Computed values

The band of the antisymmetric Ru-Al stretch of Al bonded to eight Al and Ru (mixed with the motion of the slab's own bonds; one mode per cell) at the reacting site after the step RuCp2 → Ru(C5H5)* + C5H5* on adsorbate-free Al(111) (cell area 1.1 nm²) was studied in DFT (PBEsol) (remark: the product may have lower forms), where its mean length of the stretching bonds equals 2.380 Å. Within G0W0@ωB97X-D3(BJ)//ωB97X-D3(BJ), gaseous GeCl2(NH2) (name: amidodichlorogermanium) (remark: not checked against measurements) is found to have a binding energy of occupied level 7 (counted from the highest, with levels of like energy grouped) of 13.0 eV, a binding energy of occupied level 8 (counted from the highest, with levels of like energy grouped) of 13.3 eV, a binding energy of occupied level 9 (counted from the highest, with levels of like energy grouped) of 13.7 eV, a binding energy of occupied level 10 (counted from the highest, with levels of like energy grouped) of 14.1 eV, a binding energy of occupied level 11 (counted from the highest, with levels of like energy grouped) of 14.5 eV and a binding energy of occupied level 12 (counted from the highest, with levels of like energy grouped) of 17.5 eV. H on ethylbenzene-precovered Mo(321) (1.2 molecules nm⁻²) (1.67 nm² cell, PhEt: ethylbenzene) was studied in rev-vdW-DF2, where its net Bader charge on the adsorbate equals -0.48 e, its work function change on adsorption equals 0.07 eV and its highest harmonic wavenumber of the adsorbate equals 1232 cm-1. Within TASK on r2SCAN+rVV10 geometries, hexagonal 2H-MoS₂ (P63/mmc) with S sites 1.56% occupied by P (5.8×10²⁰ dopants/cm³) (layered bulk crystal, periodic neutral dopants, pristine r2SCAN+rVV10 cell, no SOC) (remark: not checked against measurements) is found to have a Fermi level below the valence band edge of 0.296 eV and a Fermi level below the conduction band edge of 1.460 eV. 2H-WSe2 (P63/mmc) with S on 1% of the Se sites (3.2×10²⁰ cm⁻³) (bulk layered crystal, periodic array of neutral dopants, at the undoped r2SCAN+rVV10 lattice, no spin-orbit coupling) was studied in r2SCAN on r2SCAN+rVV10 geometries (remark: not checked against measurements), where its calculated band gap of the undoped host equals 1.136 eV and its calculated gap between the doped cell's filled and empty bands (at the sampled k-points) equals 1.136 eV. Strontium on the aluminum site in luzonite Ga₀.₇₅Al₀.₂₅As [P4̄3m] (ordered alloy) was studied in HSE06 hybrid DFT, where its distance from the Sr atom to its nearest neighbour, As (charge +1) equals 2.87 Å, its displacement of the Sr atom from the lattice site (charge +1) equals 0.72 Å, its distance from the Sr atom to its nearest neighbour, As (charge 0) equals 2.82 Å, its displacement of the Sr atom from the lattice site (charge 0) equals 0.64 Å, its distance from the Sr atom to its nearest neighbour, As (charge -1) equals 2.83 Å and its displacement of the Sr atom from the lattice site (charge -1) equals 0.12 Å. Within ωB97M-V/SMD//B3LYP-D4, the aqueous reaction Si(NH2)3(OSi(OH)3) + H3PO4 → Si(OH)(NH2)3 + Si(OH)3(OP(O)(OH)2) (undissociated species, c = 1 mol/L, pure H2O as implicit solvent only) (remark: checked against only a few measurements) is found to have a Gibbs energy of reaction at 25 °C of 13.4 kJ/mol and an electronic energy of reaction of 17.5 kJ/mol. The reaction Ge-O + HBr → Ge-Br + H-O of one molecule with one Ge-O bond in GeO₂ glass (attack on Ge bonded to 4 O, cleaving one 1.74 Å bond to O that bridges 2 Ge at 136°, site chosen for low product energy) was studied in r2SCAN on r2SCAN+rVV10 geometries (remark: barely checked against measurements; a learned potential made the glass; probably about 0.2 eV too low, to judge by coupled cluster on molecules; the attacked bond doesn't fully break), where its transition-state energy (relative to the free gas and the empty glass) equals 0.40 eV and its activation barrier (from the molecule's lowest state beside the bond) equals 0.57 eV. Selenium on the oxygen site in rutile SnO₂ [P4₂/mnm] (neutral, Se relaxed off-center, defect concentration 1 × 10²⁰ cm⁻³, 300 K, RTA) was studied in r2SCAN + T-matrix and Boltzmann transport (remark: this method missed its lab check), where its phonon frequency (below which 50% of the heat is carried) equals 2.5 THz and its phonon mean free path (below which 50% of the heat is carried) equals 73 nm. Within r2SCAN + T-matrix and Boltzmann transport, Te on Si's site in diamond cubic Si [Fd-3m] (neutral) (remark: this method missed its lab check; rough, as its electronic state depends on the k-points; sensitive to a small gap between the defect's levels) is found to have a threshold defect concentration (lowering the lattice thermal conductivity at 300 K by 10%) of 1.9e+18 cm⁻³ and a threshold defect concentration (lowering the lattice thermal conductivity at 300 K by 50%) of 4e+19 cm⁻³. the gas-phase protolysis Cu(iPr-amd) + CH3CH(CH3)OH → Cu(CH3CH(CH3)O) + HiPr-amd (HiPr-amd: N,N'-diisopropylacetamidine, iPr-amd: N,N'-diisopropylacetamidinate) was studied in ωB97X-D3(BJ), where its Cu-O distance (new bond in the first product) equals 1.80 Å, its Cu-O Mayer bond order (new bond in the first product) equals 0.83, its Hirshfeld charge on the Cu in the first product equals 0.41 e, its H-N distance (new bond in the second product) equals 1.01 Å and its H-N Mayer bond order (new bond in the second product) equals 0.98. Within PBEsol ΔSCF on r2SCAN+rVV10 geometries, a C atom (in C4H10Al; bonded to 3 H and C; 1.5 Å above the adsorbate-free surface's top heavy atom) of reacted AlEt3 (split into C4H10Al (on O) and C2H5 (on Zn)) on hydroxyl-terminated wurtzite ZnO(0001) with bridging OH at a surface density of 5.6 nm⁻² (adsorbed at an areal density of 0.92/nm²) (remark: not checked against measurements; the slab has an unscreened polarization field; other products may be lower) is found to have a core-level C 1s binding-energy shift (relative to C bonded to 3 H and C in gaseous AlEt3) of -2.25 eV. Within r2SCAN-D4//ωB97X-D3(BJ), gaseous CoH(cod)⁻ (doublet, anion of: (1,5-cyclooctadiene)hydridocobalt) is found to have an electronic energy of the quartet relative to the doublet of 0.30 eV. Within harmonic transition-state theory on RPBE//rev-vdW-DF2, the reaction Ru(C6H6)(chd)* → Ru(chd)* + C6H6* on Al/Ru-terminated RuAl(110) (chd: 1,3-cyclohexadiene) (remark: the path may rise further; only an estimate, as no saddle converged) is found to have a log10 of the backward rate constant in s⁻¹ (300 °C, per site at unit coverages) of -16.0 and a log10 of the reaction probability per collision from the gas (300 °C) of -24.4. Within TASK, Hf replacing In near the interface of an amorphous HfO₂ layer on amorphous In₂O₃ (distance to interface 1 = 3.0 Å, in a-In₂O₃, O coordination number 6) (remark: one site in one model; one charge is only metastable; the glass itself may hold the carrier) is found to have a transition level above valence band of amorphous In2O3 (+2/+1) of -0.50 eV. Within LAK on r2SCAN geometries, an O atom (bonded to 1 Ga and 2 Zn; 3.68 Å from the defect) at interstitial H (charge +1; as a hydroxyl; nearest metals Ga at 2.3 Å, Zn at 2.6 Å, Zn at 2.6 Å, Ga at 3.0 Å and Zn at 3.3 Å) in amorphous Ga-Zn oxide (Ga:Zn = 2:1) (remark: such values missed their lab check; a learned potential made the glass) is found to have a quadrupole coupling C_Q of ¹⁷O of 4.21 MHz. Zn-Hf co-doped h-BN-like GaN (16.7% Zn, 16.7% Hf of cation sites), constrained to be planar (in-plane lattice fixed to that of wurtzite (0001) at +2% biaxial strain, one Ga₃₂Zn₈Hf₈N₄₈ special quasirandom structure) was studied in HSE06 on r2SCAN+rVV10 geometries (remark: this method missed its lab check), where its calculated band gap (counting any defect levels) equals 2.47 eV. Within r2SCAN meta-GGA, Ag at the coincidence interface of Mo(110) with Ru(0001) (substituting on the most open Mo site, one solute atom per 1.05 nm², matched at 15:16 surface cells, rotated by 24.7°, Ru strained by 3% and 0.9%) (remark: not checked against measurements; an idealized interface, with no sites tried inside the Ru) is found to have a segregation energy from a substitutional site in bulk Mo (negative if bound) of -0.57 eV. an adsorbed Ni2 cluster on an α-cristobalite SiO₂(101) slab with areal densities of 2.4 nm⁻² for OSi(CH3)3 and 2.4 nm⁻² for OH (lowest in energy among the flat-lying isomers) was studied in r2SCAN+rVV10 (remark: an atom lies within the surface), where its shortest Ni-Ni distance within the cluster equals 2.11 Å, its shortest distance to a surface H atom equals 1.97 Å, its net Bader charge on the cluster equals 0.14 e, its net Hirshfeld spin moment on the cluster equals 2.0 μB and its adhesion energy against the free cluster frozen in this shape (positive if bound) equals 1.62 eV. Within rev-vdW-DF2, the step SiH₂CH₃* → CH₃* + SiH₂* on the (131) surface of C54-TiSi₂ (a < b < c) with Si/Ti termination (remark: the saddle has no imaginary mode on a rigid slab) is found to have a C-Si distance in the transition state (breaking bond) of 2.60 Å, a net Bader charge on the adsorbate in the transition state of -0.53 e and a zero-point correction to the forward barrier of -0.04 eV. Within r2SCAN on HSE06 geometries, Cl on O's site next to Ta on Zr's site in monoclinic ZrO2 [P21/c] (charge 0, spin 1, on the O site with 3 Zr at a mean 2.09 Å, about C1 symmetry, nucleus: Zr with 7 O at 2.05 to 2.28 Å, 3.19 Å from the atom with the most spin) (remark: hardly checked against measurements for such a metal; the isotropic part lacks core polarization; in a test radical the isotropic part was over 25% off the all-electron value) is found to have an axial ⁹¹Zr hyperfine coupling b (A∥ = a + 2b) of -1.09 MHz. Within optB88-vdW//rev-vdW-DF2, Cu(hfac)(cod) adsorbed on Al-terminated θ-CuAl2(001) precovered with 13.7 H per nm² (1.83 nm² cell, cod: 1,5-cyclooctadiene, hfac: hexafluoroacetylacetonate) (remark: the same calculation in rev-vdW-DF2 missed its lab check on clean surfaces; the surface itself rearranges; the layer rearranges into a higher form than its reference, and a lower one may exist; an adsorbed state may be short-lived; it may split as it lands; a bond is so stretched that an adsorbate may be little more than its pieces; may include a further rebuilding of the surface; it binds differently on the clean surface) is found to have a change in adsorption energy from the clean surface (positive if weaker) of -0.05 eV. Within LAK on r2SCAN geometries, a Zn atom (with a share of the trapped electrons; neighbours O at 1.94, 2.05 and 2.31 Å; nearest metal Ga at 2.49 Å; 3.03 Å from the defect) at interstitial H (charge -1; as a hydroxyl; nearest metals Ga at 2.4 Å, Ga at 2.5 Å, Ga at 2.5 Å, Ga at 2.6 Å and Zn at 2.6 Å) in Ga-Zn-O in the amorphous phase (Ga:Zn at. ratio 5:1) (remark: such values missed their lab check; a learned potential made the glass; metals trap two of the electrons; includes a lasting rearrangement of the glass) is found to have a quadrupole coupling C_Q of ⁶⁷Zn of 31.2 MHz and a field-gradient asymmetry η of 0.59. Within r2SCAN on r2SCAN+rVV10 geometries, reacted MoO2Cl2 (split into ClMo (on Ta), 2 × O (on Ta) and Cl (on Ta)) on bare θ-TaN(0001), ending in Ta (adsorbed at an areal density of 1.12/nm²) (remark: the surface is metastable, as it has a lower form; other products may be lower) is found to have a work function with the adsorbate of 4.12 eV. A pair made of lithium on the gallium site and zirconium on the gallium site in beta-Ga₂O₃ (charge 0, spin 1/2, on the Ga site with 4 O at a mean 1.84 Å and the Ga site with 6 O at a mean 2.00 Å, about C1 symmetry, nucleus: O with 3 Ga at 1.85 to 2.00 Å, 2.49 Å from the atom with the most spin) was studied in r2SCAN on HSE06 geometries, where its quadrupole coupling eQVzz/h of ¹⁷O equals 2.60 MHz and its net spin on the atom (in its Voronoi cell) equals 0.169 electrons. N2O adsorbed on bare Pd(111) (coverage 0.95 per nm², intact) was studied in vdW-DF2 (remark: the same calculation in r2SCAN+rVV10 missed its lab check), where its adsorption energy (negative if bound) equals -0.20 eV. The band of the rock of CH3 bonded to N (mixed with the antisymmetric N-C stretch of CH3 bonded to N; the 3rd highest in wavenumber of 3 such; 6 modes per cell) at the reacting site after the step O-H* + Hf(NMe2)4 → O-Hf(NMe2)3* + HNMe2 on AlN(101̄0) fully covered with Al–OH and N–H groups (one adsorbate per top-layer Al or N) (cell area 0.9 nm²) was studied in DFT (PBEsol) (remark: not checked against measurements; the product may have lower forms), where its infrared intensity (per cell, field normal to the surface) equals 16 km/mol. A Zn atom (bonded to 4 O; 2.97 Å from the defect) at an O vacancy holding two H (charge +2; as one H on metal and a hydroxyl; the missing O was bonded to 3 In; nearest metals In at 2.0 Å, In at 2.3 Å, In at 2.7 Å, Zn at 2.8 Å and In at 3.5 Å) in In-Zn-O in the amorphous phase (In:Zn at. ratio 5:1) was studied in LAK on r2SCAN geometries (remark: such values missed their lab check; a learned potential made the glass), where its quadrupole coupling C_Q of ⁶⁷Zn equals -25.1 MHz. Within ωB97M-V/SMD//B3LYP-D4, Si–O bond cleavage in SiF₃-OSiH₃ (a cluster model of SiO₂) by H₃PO₄ in aqueous solution (A-type (associative) path, +1 explicit H2O, 1 M etchant) (remark: this method missed its lab check) is found to have a gas-phase electronic part of the Gibbs energy barrier at 25 °C of -6.8 kJ/mol, a continuum solvation part of the Gibbs energy barrier at 25 °C of -4.9 kJ/mol, a zero-point part of the Gibbs energy barrier at 25 °C of 7.8 kJ/mol, a thermal enthalpy part of the Gibbs energy barrier at 25 °C of -4.1 kJ/mol and an entropic (-TΔS) part of the Gibbs energy barrier at 25 °C of 62.5 kJ/mol. Within r2SCAN+rVV10, one H2O molecule in amorphous Nb2O5 (at one cell's bottleneck, centred 1.68 Å from the nearest atom of the undisturbed glass, closest contact H to O 1.69 Å, at the transition state) (remark: a learned potential made the glass; bonds of the glass change; for the intact gas, which may also react with the glass; what the saddle joins is unconfirmed; the barrier is only a lower bound for its path; one of the path's saddles is unconfirmed, so the barrier may be too low; a lower path may be missing) is found to have a Bader charge of the molecule of 0.04 e, a longest bond length in the molecule of 0.991 Å, a largest displacement of an atom of the glass of 0.88 Å, a strain energy of the glass of 1.28 eV and a strain energy that stays once the gas is removed of 0.14 eV. Within HSE06 ΔSCF on r2SCAN+rVV10 geometries, an N atom (bonded to 2 C and Hf, and to Hf of the surface) of intact adsorbed Hf(NEtMe)4 on fluorinated (1̄11) surface of monoclinic HfO₂ with 18.3 F atoms per nm² (adsorbed at an areal density of 0.76/nm²) (remark: its lab check passed, but had no case like this; the surface is metastable, as it has a lower form; a bond of the surface opens) is found to have a core-level N 1s binding energy (from the vacuum level of the adsorbate-free surface, calibrated to one measured line) of 405.23 eV. Ni on Si's site in NbSi2 [P6222] was studied in r2SCAN meta-GGA (remark: not checked against measurements), where its solution energy (against bulk Ni and bulk Si) equals 1.00 eV.